First-principles data

HSE06 hybrid DFT predicts that Hg on C's site in C (Fd-3m) (charge -1, spin 1/2, about C3v symmetry, nucleus: Hg with 4 C at 1.92 to 1.96 Å, part of the defect, 1.96 Å from the atom with the most spin) (remark: the isotropic part lacks core polarization) has an isotropic hyperfine constant a$_{iso}$ of mercury-199 of -749 MHz and an anisotropic ¹⁹⁹Hg hyperfine constant b (A∥ = a + 2b) of 349 MHz.